Computed values

According to DFT-HSE06, a Zr atom (bonded to 7 O at 2.02 to 2.43 Å; 0.4 Å into the amorphous ZrO2 from the interface) in a stack of amorphous ZrO₂/amorphous Al₂O₃ heterostructure (remark: one small model of the interface) has a zirconium partial atomic charge (IAO scheme, ground state) of 1.65 e. According to optB88-vdW//rev-vdW-DF2, the reaction SiH* → H* + Si* on Si-terminated HfSi(210) (axes b < c < a) (remark: not checked against measurements) has a reaction energy for separately adsorbed reactants and products of -0.02 eV. According to DFT-r2SCAN, O-deficient site (V_O) with added N close to the a-Al₂O₃/a-InGaZnO₄ interface (2.5 Å into the amorphous InGaZnO4 from interface 2) (remark: one site in one model; shallow levels aren't counted; includes a wider rearrangement of the stack) has a thermodynamically stable charge state with EF at the valence band maximum of amorphous InGaZnO₄ of 3 e and a stable charge q with the Fermi energy at the amorphous InGaZnO₄ conduction-band edge of -1 e. At the r2SCAN-D4//ωB97X-D3(BJ) level, gaseous NbF2Cl (name: chlorodifluoroniobium) (remark: not checked against measurements; a ground state's spin is unsure) shows an electron affinity E(optimized neutral) − E(optimized anion) of 1.27 eV and a vertical detachment energy (VDE) of the anion of 1.81 eV. According to DFT-r2SCAN, an In atom (bonded to 6 O; 3.19 Å from the defect) at an O vacancy (charge 0; the missing O was bonded to 1 In and 3 Zn; nearest metals In at 1.6 Å, Zn at 1.8 Å, Zn at 2.2 Å, Zn at 2.6 Å and In at 3.2 Å) in a-InGaZnO₄ (remark: not checked against measurements; a learned potential made the glass; with the core hole its sign may differ) has an initial-state In 1s core-level shift (CLS) from the mean In binding energy in the defect-free film of 0.03 eV and an In 1s binding energy shift in the initial-state approximation, relative to the same atom without the defect of 0.05 eV. At the DFT-r2SCAN level, a defect pair of an Al vacancy and Si substituting for Al in alpha-Al₂O₃ (charge -2) (remark: such values missed their lab check, which had only other elements) shows an initial-state Al 2p core-level binding energy shift relative to the pristine crystal for an atom 1.1 Å from the defect center of -0.73 eV, an initial-state Al 2p core-level binding energy shift relative to the pristine crystal for an atom 5.5 Å from the defect center of -1.37 eV and an initial-state Al 2p core-level binding energy shift relative to the pristine crystal for an atom 5.9 Å from the defect center of -0.94 eV. At the DFT-HSE06 level, a substitutional Y dopant in diamond cubic Si (in its lowest form at each charge) shows a formation energy relative to the unstrained crystal at -1.5% hydrostatic volume strain, defect charge 0 of 97 meV, a formation energy relative to the unstrained crystal at +1.5% hydrostatic volume strain, defect charge 0 of -112 meV, a change in defect formation energy at -2% biaxial strain in the (001) plane, most favorable orientation, charge state 0 of 56 meV, a change in defect formation energy at +2% biaxial strain in the (001) plane, most favorable orientation, charge state 0 of -300 meV, a change in defect formation energy at -1% strain under uniaxial stress along [110] for charge state 0, most favorable orientation of 16 meV and a change in defect formation energy at +1% strain under uniaxial stress along [110] for charge state 0, most favorable orientation of -86 meV. At the RPBE on PBEsol geometries level, Y_Cu at the 60° 1/2⟨110⟩ dislocation in Cu (Fm3̄m) (Burgers vector 1/2⟨110⟩, line along ⟨110⟩, glide plane (111), one defect per 7.6 Å of line) (remark: the same calculation in r2SCAN missed its lab check) shows a dislocation binding energy Eb (Eb > 0 means attraction) of 0.73 eV. At the r2SCAN+rVV10 level, the reaction Si-H + HBr → Si-Br + H2 of one molecule with one Si-H bond in a-SiN:H ([H] = 20 at.%, cell composition Si₄₄N₆₂H₂₆) (at one 1.48 Å bond picked as typical, with the attacked Si bonded to 2 H and 2 N, and the leaving H to 1 Si) (remark: this method missed its lab check on reaction energies; the glass is a bond-switching model) shows a final-state energy relative to the free reactant molecule and pristine glass (by-product in the gas phase, negative if exoergic) of -0.17 eV. At the PBEsol ΔSCF on r2SCAN+rVV10 geometries level, a surface Hf atom (bonded to 6 O, and to Cl of the adsorbate; 1.0 Å below the adsorbate-free surface's top heavy atom; one of 2 alike) beside intact adsorbed MoO2Cl2 on clean m-HfO₂(1̄11) (coverage 0.76 per nm²) (remark: its lab check passed, but had no case like this; its calibration, in a metal, may not carry over; less sure for a transition metal in a compound) shows a Hf 4f7/2 binding energy (referenced to the vacuum level of the adsorbate-free surface, calibrated to one measured line) of 21.34 eV. At the CCSD(T) with measured sublimation enthalpies level, the reaction 2 MoOF4(g) + 3/2 SiH4(g) → Mo(s) + MoO2F2(g) + 3/2 SiF4(g) + 3 H2(g) shows a reaction enthalpy ΔH at T = 298 K of -8.39 eV. According to DFT-r2SCAN, a Ga atom (neighbours O at 1.78, 1.85, 1.85 and 1.88 Å; nearest metal Zn at 2.99 Å; 3.89 Å from the defect) at an O vacancy (charge +1; the missing O was bonded to 3 Ga; nearest metals Ga at 1.6 Å, Ga at 2.0 Å, Ga at 2.1 Å, Zn at 3.1 Å and Ga at 3.1 Å) in amorphous oxide of Ga and Zn in the atomic ratio 5:1 (remark: not checked against measurements; a learned potential made the glass; this method's Ga and In couplings were 30 to 70% too small in two measured radicals; the isotropic part lacks core polarization; this form is never the stable one in HSE06) has a Ga-69 isotropic HFCC of 50.3 MHz, a principal value of A(⁶⁹Ga) with the smallest magnitude of 48.6 MHz, a ⁶⁹Ga hyperfine principal value (intermediate in magnitude) of 49.2 MHz and a principal ⁶⁹Ga HFCC (largest in magnitude) of 53.1 MHz. At the optB88-vdW//rev-vdW-DF2 level, the reaction SiH3OC(CH3)(CHC(CH3)(O))* → acac* + SiH3* on Si-terminated NiSi2(111) (acac: acetylacetonate) (remark: not checked against measurements; a lower, chelated state may have been missed) shows a reaction energy for separately adsorbed reactants and products of 0.03 eV. According to transition-state theory on rev-vdW-DF2//r2SCAN+rVV10, the reaction [C4H9S]* + Hf(MeCp)2Me(OMe) → Me* + [C4H9S]Hf(MeCp)2(OMe) (Hf(MeCp)2Me(OMe) = methoxo(methyl)bis(methylcyclopentadienyl)hafnium) at a full inhibitor layer of butanethiol (bound by BuSH → C4H9S* + ½ H2; 5.7 per nm²) on Ru (0001), bare (1.57 nm² cell, gas at 10 Pa) (remark: not checked against measurements; an inhibitor lifts off the surface, over an unknown barrier; from a constrained structure, not a true saddle; with estimated vibrations) has a lg(k/s⁻¹) for the reaction starting from the adsorbed state, 250 °C of -56.6. According to r2SCAN+rVV10//rev-vdW-DF2, the dissociation of adsorbed Si₃H₈ into adsorbed SiH₃SiH₂SiH₂ and H on O-covered, Si-terminated tetragonal MoSi₂(112) (12.1 O nm⁻²) (1.24 nm² cell) (remark: the same calculation in rev-vdW-DF2 missed its lab check on clean surfaces' barriers; the layer has a lower arrangement that the search missed; the surface itself rearranges; may include a further rebuilding of the surface; any barrier to entering the layer is left out; the saddle is mainly another motion than the bond's breaking) has an apparent activation barrier, referenced to the gas-phase reactant of -0.11 eV. At the RPBE//rev-vdW-DF2 level, CH₃CH₂CH₂N(CH₃)CH₃_ads → CH₃CHCH₂N(CH₃)CH₃_ads + H_ads on aluminum-terminated theta-phase CuAl₂(001) (remark: not checked against measurements) shows a reaction energy for separately adsorbed reactants and products of 0.15 eV.